Calculated properties

LDA gives cubic CaMgRh$_{4}$O$_{8}$ in F$\bar{4}$3m a hole mass (harmonic mean over directions) of 3.021 m_e. PBE+D3(BJ) predicts that orthorhombic Cs$_{2}$AgBi in Cmcm has a hole mass (harmonic mean over directions) of 3.709 m_e. r2SCAN+rVV10 predicts that an ultrathin sheet of 2H-WSSe (2 layers) has a hole mass (harmonic mean over directions) of 1.226 m_e. r²SCAN predicts that orthorhombic La$_{3}$AlO$_{6}$ in Cmc2$_{1}$ (remark: doubtful) has a hole mass (harmonic mean over directions) of 2.095 m_e. PBEsol gives CdMg3S2Se2 in Cmm2 (remark: doubtful) a hole mass (harmonic mean over directions) of 0.477 m_e. PBE+D3(BJ) gives rhombohedral MgZnSn$_{2}$O$_{6}$ in R3 a hole mass (harmonic mean over directions) of 2.043 m_e. PBEsol gives MgZnCl4 in Pc (remark: doubtful) a hole mass (harmonic mean over directions) of 1.565 m_e. PBE+D3(BJ) predicts that monoclinic Bi$_{2}$Sb$_{2}$Se$_{3}$TeS$_{2}$ in Pm (remark: doubtful: the gap is so narrow that the bands may be inverted) has a hole mass (harmonic mean over directions) of 0.327 m_e. r2SCAN+D3(BJ) predicts that an ultrathin sheet of rhombohedral Sb$_{2}$Te$_{3}$ in R$\bar{3}$m (2 layers) has a hole mass (harmonic mean over directions) of 0.440 m_e. PBE predicts that RhTaO4 in I41md has a hole mass (harmonic mean over directions) of 1.407 m_e. PBEsol gives ScInN2 in P3m1 (remark: doubtful) a hole mass (harmonic mean over directions) of 0.566 m_e. LDA gives orthorhombic CdHg$_{3}$I$_{3}$Br$_{5}$ in Pmm2 (remark: doubtful) a hole mass (harmonic mean over directions) of 0.553 m_e. r2SCAN+D3(BJ) predicts that monoclinic Na$_{8}$TiSn$_{3}$O$_{12}$ in C2 (remark: doubtful) has a hole mass (harmonic mean over directions) of 5.459 m_e. LDA gives triclinic SiGe$_{3}$N$_{4}$O$_{2}$ in P1 (remark: doubtful) a hole mass (harmonic mean over directions) of 2.307 m_e. PBEsol predicts that rhombohedral GaBP$_{2}$ in R3m has a hole mass (harmonic mean over directions) of 0.260 m_e, a shear modulus (Hill average) of 81.00 GPa, a Young's modulus (Hill average) of 195.7 GPa, an elastic constant C11 of 213.2 GPa and an elastic constant C12 of 51.62 GPa. GLLB-SC predicts that triclinic HfGeSi$_{4}$N$_{8}$ in P1 (remark: doubtful) has a hole mass (harmonic mean over directions) of 1.565 m_e. rev-vdW-DF2 predicts that CsRbSnBr2Cl4 in I-4m2 (remark: doubtful) has a hole mass (harmonic mean over directions) of 1.534 m_e. PBEsol predicts that rhombohedral Cs$_{2}$HF in R$\bar{3}$m (remark: doubtful) has a hole mass (harmonic mean over directions) of 5.234 m_e. revPBE gives orthorhombic GaAlPSb in P222$_{1}$ a hole mass (harmonic mean over directions) of 0.195 m_e. LDA predicts that HfZrS3Se in Cm has a hole mass (harmonic mean over directions) of 0.537 m_e. PBEsol predicts that tetragonal ordered Sc$_{0.6}$In$_{0.4}$N in I4/mmm has a hole mass (harmonic mean over directions) of 0.527 m_e, a shear modulus (Hill average) of 127.2 GPa, a Young's modulus (Hill average) of 314.0 GPa, an elastic constant C11 of 391.6 GPa and an elastic constant C12 of 84.48 GPa. r2SCAN+rVV10 gives an ultrathin sheet of tetragonal GeO in P4/nmm (3 layers) a hole mass (harmonic mean over directions) of 1.625 m_e. PBE+D3(BJ) predicts that Sb8SeS11 in Pm has a hole mass (harmonic mean over directions) of 1.020 m_e and an energy of mixing from Sb2Se3 and Sb2S3 in the Pnma structure of 1.009 meV/atom. r2SCAN+D3(BJ) predicts that an ultrathin sheet of trigonal ScAgP$_{2}$S$_{6}$ in P$\bar{3}$1c (1 layer) has a hole mass (harmonic mean over directions) of 3.954 m_e. PBE+D3(BJ) predicts that InGaAl2O6 in Cm has a hole mass (harmonic mean over directions) of 2.887 m_e. PBEsol predicts that cubic Cs$_{4}$Sn$_{3}$PbCl$_{12}$ in Im$\bar{3}$m has a hole mass (harmonic mean over directions) of 0.090 m_e. r²SCAN predicts that B2 CsCl has a hole mass (harmonic mean over directions) of 1.475 m_e. r²SCAN predicts that triclinic Ba$_{2}$Sr$_{2}$HfZr$_{3}$O$_{12}$ in P$\bar{1}$ (remark: doubtful) has a hole mass (harmonic mean over directions) of 2.038 m_e. r²SCAN gives trigonal Ga$_{3}$Al$_{3}$As$_{3}$Sb$_{2}$P in P31m a hole mass (harmonic mean over directions) of 0.215 m_e, a highest zone-centre vibration of the computed cell of 390.1 cm⁻¹ and an energy of mixing from GaAlAsSb and GaAlAsP in the P3m1 structure of -5.043 meV/atom. revPBE+D3(BJ) predicts that BiSbBr6 in C2 has a hole mass (harmonic mean over directions) of 2.044 m_e. LDA gives tetragonal K$_{4}$Mg$_{4}$Sb$_{3}$As in I4mm (remark: doubtful) a hole mass (harmonic mean over directions) of 0.525 m_e. vdW-DF2 gives an ultrathin sheet of orthorhombic ZrGeTe$_{4}$ in Cmc2$_{1}$ (1 layer) a hole mass (harmonic mean over directions) of 0.188 m_e.